Calculated properties

CdZn$_2$STe$_2$ [No. 119], uniaxial strain ε = +1.5% along [001] / MACE-MPA-0 (machine-learned potential) (remark: without LO-TO splitting) / top zone-centre optical mode 236 cm-1